Computed values

KRhSe2 (P-3m1) / EV93 (remark: doubtful) / mean clamped-ion dielectric constant 10.28 / long-wavelength index of refraction (isotropic average) 3.207